Relaxed structures from a DFT study of these cases:
- the etch step (*Si)(*SiH)2SiH + F2(g) → (*Si)(*SiH)SiHF + *SiHF (F2 breaking the Si-Si chain bond) on Si(110), with one H on each top Si atom
- the etch step F2(g) → F (on the site's neighbour Si) + F (on the site's own Si), with the surface's Si-Si (the named bond) parted (the first reaction of F2 near the Si-Si chain bond of (*Si)(*SiH)2SiH) on Si(110), with one H on each top Si atom

They can include metastable forms, forms that only their symmetry keeps from distorting, and reference structures, such as a clean host or a free molecule. Many lattices were held, and may come from another functional. Learned potentials proposed many of the starting structures, and made any amorphous part.

A slab (2 F, 24 H and 60 Si atoms), relaxed in r2SCAN+rVV10 with the first 24 atoms held:
86
Lattice="11.531 0 0 0 10.8715 0 0 0 25" pbc="T T F"
H 0 0.874 6
H 3.844 0.874 6
H 7.687 0.874 6
H 1.922 3.203 6
H 5.766 3.203 6
H 9.609 3.203 6
H 0 6.309 6
H 3.844 6.309 6
H 7.687 6.309 6
H 1.922 8.639 6
H 5.766 8.639 6
H 9.609 8.639 6
Si 0 0 7.214
Si 3.844 0 7.214
Si 7.687 0 7.214
Si 1.922 4.077 7.214
Si 5.766 4.077 7.214
Si 9.609 4.077 7.214
Si 0 5.436 7.214
Si 3.844 5.436 7.214
Si 7.687 5.436 7.214
Si 1.922 9.513 7.214
Si 5.766 9.513 7.214
Si 9.609 9.513 7.214
Si -0.001 1.359 9.127
Si 3.843 1.359 9.126
Si 7.687 1.359 9.127
Si 1.921 2.718 9.128
Si 5.766 2.717 9.125
Si 9.609 2.718 9.128
Si -0.001 6.795 9.127
Si 3.843 6.796 9.124
Si 7.687 6.795 9.127
Si 1.921 8.154 9.127
Si 5.766 8.154 9.127
Si 9.609 8.154 9.128
Si -0.001 0.001 11.045
Si 3.843 0.001 11.045
Si 7.686 0.002 11.046
Si 1.921 4.076 11.045
Si 5.764 4.076 11.041
Si 9.608 4.077 11.046
Si 0 5.436 11.045
Si 3.843 5.436 11.038
Si 7.686 5.436 11.045
Si 1.921 9.513 11.045
Si 5.765 9.513 11.045
Si 9.608 9.512 11.046
Si -0.001 1.36 12.963
Si 3.844 1.361 12.963
Si 7.683 1.362 12.963
Si 1.922 2.72 12.967
Si 5.763 2.726 12.964
Si 9.608 2.719 12.965
Si -0.001 6.793 12.963
Si 3.843 6.791 12.956
Si 7.684 6.792 12.966
Si 1.922 8.152 12.962
Si 5.763 8.153 12.962
Si 9.608 8.152 12.964
Si 1.923 4.089 14.876
Si 5.758 4.087 14.878
Si 9.606 4.086 14.873
Si 3.84 5.435 14.871
Si 7.682 5.425 14.877
Si 11.529 5.426 14.873
Si 1.922 9.52 14.87
Si 5.764 9.52 14.872
Si 9.608 9.521 14.87
Si 0 10.861 14.869
Si 3.843 10.864 14.871
Si 7.686 10.863 14.87
H 0 0.861 16.083
H 3.842 0.864 16.084
H 7.687 0.862 16.084
H 1.922 3.215 16.088
H 5.761 3.197 16.075
H 9.609 3.211 16.085
H 3.827 6.342 16.055
H 7.686 6.3 16.089
H 11.527 6.302 16.083
H 1.921 8.65 16.084
H 5.765 8.647 16.084
H 9.608 8.65 16.084
F 4.014 4.468 18.104
F 5.215 5.285 18.137

A slab (2 F, 24 H and 60 Si atoms), relaxed in r2SCAN+rVV10 with the first 24 atoms held:
86
Lattice="11.531 0 0 0 10.8715 0 0 0 25" pbc="T T F"
H 0 0.874 6
H 3.844 0.874 6
H 7.687 0.874 6
H 1.922 3.203 6
H 5.766 3.203 6
H 9.609 3.203 6
H 0 6.309 6
H 3.844 6.309 6
H 7.687 6.309 6
H 1.922 8.639 6
H 5.766 8.639 6
H 9.609 8.639 6
Si 0 0 7.214
Si 3.844 0 7.214
Si 7.687 0 7.214
Si 1.922 4.077 7.214
Si 5.766 4.077 7.214
Si 9.609 4.077 7.214
Si 0 5.436 7.214
Si 3.844 5.436 7.214
Si 7.687 5.436 7.214
Si 1.922 9.513 7.214
Si 5.766 9.513 7.214
Si 9.609 9.513 7.214
Si 0.009 1.368 9.119
Si 3.845 1.36 9.125
Si 7.686 1.362 9.125
Si 1.928 2.723 9.124
Si 5.768 2.722 9.134
Si 9.61 2.716 9.129
Si 3.844 6.796 9.129
Si 7.685 6.791 9.134
Si 11.524 6.791 9.123
Si 1.914 8.144 9.119
Si 5.766 8.151 9.124
Si 9.608 8.154 9.126
Si 0.012 0.022 11.039
Si 7.687 0.002 11.039
Si 1.926 4.085 11.038
Si 9.604 4.073 11.05
Si 11.524 5.429 11.037
Si 1.912 9.489 11.039
Si 5.766 9.511 11.039
Si 9.627 9.546 11.02
Si 3.827 10.839 11.018
Si 5.761 4.08 11.062
Si 3.848 5.439 11.05
Si 7.692 5.433 11.061
Si 3.804 1.297 12.937
Si 11.519 1.402 12.947
Si 1.926 2.722 12.947
Si 5.721 2.657 12.934
Si 11.525 6.791 12.947
Si 7.732 6.859 12.93
Si 1.934 8.108 12.948
Si 9.65 8.218 12.942
Si 7.67 1.35 12.965
Si 9.568 2.739 12.985
Si 3.887 6.772 12.987
Si 5.784 8.165 12.965
Si 0.035 0.036 14.839
Si 1.922 4.099 14.845
Si 11.526 5.414 14.845
Si 1.892 9.475 14.837
Si 7.682 0.005 14.882
Si 9.573 4.1 14.907
Si 3.874 5.411 14.912
Si 5.774 9.513 14.882
Si 9.641 9.596 14.859
Si 3.813 10.79 14.852
Si 8.127 5.948 15.046
Si 5.319 3.564 15.052
H 4.475 2.587 15.779
H 8.972 6.911 15.79
F 6.685 3.518 15.916
F 6.753 6 15.898
H 3.736 0.72 16.103
H 0.077 0.891 16.064
H 7.676 0.884 16.088
H 1.891 3.227 16.059
H 9.598 3.256 16.135
H 0.026 6.284 16.059
H 3.845 6.254 16.141
H 1.855 8.622 16.064
H 5.777 8.637 16.09
H 9.712 8.795 16.112

A slab (2 F, 24 H and 60 Si atoms), relaxed in r2SCAN+rVV10 with the first 24 atoms held:
86
Lattice="11.531 0 0 0 10.8715 0 0 0 27.5" pbc="T T F"
H 0 0.874 6
H 3.844 0.874 6
H 7.687 0.874 6
H 1.922 3.203 6
H 5.766 3.203 6
H 9.609 3.203 6
H 0 6.31 6
H 3.844 6.31 6
H 7.687 6.31 6
H 1.922 8.639 6
H 5.766 8.639 6
H 9.609 8.639 6
Si 0 0 7.214
Si 3.844 0 7.214
Si 7.687 0 7.214
Si 1.922 4.077 7.214
Si 5.766 4.077 7.214
Si 9.609 4.077 7.214
Si 0 5.436 7.214
Si 3.844 5.436 7.214
Si 7.687 5.436 7.214
Si 1.922 9.513 7.214
Si 5.766 9.513 7.214
Si 9.609 9.513 7.214
Si 0.009 1.369 9.118
Si 3.845 1.36 9.125
Si 7.687 1.362 9.124
Si 1.928 2.724 9.123
Si 5.768 2.722 9.133
Si 9.61 2.716 9.129
Si 3.843 6.797 9.129
Si 7.685 6.791 9.134
Si 11.524 6.789 9.123
Si 1.913 8.144 9.119
Si 5.767 8.151 9.124
Si 9.608 8.153 9.126
Si 0.012 0.023 11.038
Si 7.688 0.002 11.037
Si 1.927 4.084 11.039
Si 3.847 5.441 11.05
Si 11.524 5.429 11.039
Si 1.911 9.49 11.038
Si 5.768 9.511 11.038
Si 9.628 9.544 11.02
Si 3.827 10.839 11.018
Si 5.759 4.08 11.059
Si 9.604 4.073 11.05
Si 7.691 5.432 11.06
Si 3.804 1.294 12.941
Si 11.519 1.403 12.948
Si 1.927 2.721 12.947
Si 5.721 2.655 12.928
Si 11.525 6.791 12.948
Si 7.73 6.855 12.931
Si 1.933 8.109 12.947
Si 9.648 8.216 12.943
Si 7.669 1.348 12.962
Si 9.566 2.738 12.986
Si 3.886 6.775 12.985
Si 5.784 8.165 12.963
Si 0.033 0.036 14.838
Si 1.928 4.098 14.845
Si 0.001 5.412 14.845
Si 1.889 9.474 14.838
Si 7.678 0.003 14.88
Si 9.58 4.099 14.91
Si 3.879 5.413 14.908
Si 5.773 9.509 14.881
Si 9.639 9.598 14.857
Si 3.812 10.787 14.856
Si 5.323 3.563 15.043
Si 8.135 5.947 15.047
H 4.475 2.591 15.772
H 8.984 6.922 15.77
F 6.691 3.513 15.903
F 6.771 5.995 15.914
H 3.739 0.716 16.109
H 0.075 0.889 16.065
H 7.673 0.883 16.085
H 1.899 3.229 16.06
H 9.603 3.259 16.141
H 0.029 6.281 16.06
H 3.853 6.251 16.14
H 1.847 8.621 16.064
H 5.779 8.629 16.086
H 9.71 8.8 16.112

A slab (2 F, 24 H and 60 Si atoms), relaxed in r2SCAN+rVV10 with the first 24 atoms held:
86
Lattice="11.531 0 0 0 10.8715 0 0 0 27.5" pbc="T T F"
H 0 0.874 6
H 3.844 0.874 6
H 7.687 0.874 6
H 1.922 3.203 6
H 5.766 3.203 6
H 9.609 3.203 6
H 0 6.309 6
H 3.844 6.309 6
H 7.687 6.309 6
H 1.922 8.639 6
H 5.766 8.639 6
H 9.609 8.639 6
Si 0 0 7.214
Si 3.844 0 7.214
Si 7.687 0 7.214
Si 1.922 4.077 7.214
Si 5.766 4.077 7.214
Si 9.609 4.077 7.214
Si 0 5.436 7.214
Si 3.844 5.436 7.214
Si 7.687 5.436 7.214
Si 1.922 9.513 7.214
Si 5.766 9.513 7.214
Si 9.609 9.513 7.214
Si 0.015 1.371 9.115
Si 3.845 1.362 9.129
Si 7.681 1.363 9.124
Si 1.931 2.725 9.125
Si 5.767 2.726 9.147
Si 9.61 2.709 9.12
Si 3.844 6.789 9.134
Si 7.682 6.795 9.121
Si 11.528 6.791 9.122
Si 1.919 8.145 9.122
Si 5.76 8.153 9.124
Si 9.608 8.154 9.123
Si 0.018 0.024 11.03
Si 7.674 0.007 11.04
Si 9.607 4.064 11.036
Si 7.696 5.428 11.032
Si 11.527 5.419 11.03
Si 1.917 9.494 11.041
Si 5.75 9.52 11.034
Si 9.625 9.565 11.002
Si 3.823 10.865 11.039
Si 1.927 4.069 11.052
Si 5.766 4.072 11.095
Si 3.848 5.426 11.056
Si 11.519 6.791 12.927
Si 7.763 6.905 12.85
Si 1.934 8.101 12.942
Si 5.782 8.154 12.941
Si 9.67 8.237 12.909
Si 3.817 1.311 12.984
Si 7.67 1.335 12.981
Si 11.525 1.373 12.958
Si 1.916 2.721 12.981
Si 5.743 2.681 13.014
Si 9.579 2.71 12.957
Si 3.881 6.758 12.988
Si 11.444 5.445 14.843
Si 7.86 5.711 14.825
Si 1.891 9.451 14.843
Si 1.825 4.118 14.875
Si 9.534 4.088 14.856
Si 3.778 5.409 14.924
Si 5.78 9.476 14.871
Si 9.636 9.54 14.866
Si 3.819 10.755 14.871
Si 7.688 10.839 14.89
Si 0.023 10.869 14.853
H 6.437 5.307 14.962
Si 5.216 3.561 15.144
H 4.275 2.549 15.685
H 3.761 0.647 16.148
H 7.673 0.849 16.095
H 0.066 0.86 16.073
H 1.793 3.254 16.093
H 9.497 3.269 16.102
H 3.805 6.278 16.138
H 11.445 6.32 16.053
F 8.119 6.685 16.085
H 1.851 8.587 16.061
H 5.789 8.576 16.062
H 9.692 8.653 16.06
F 6.375 3.479 16.272
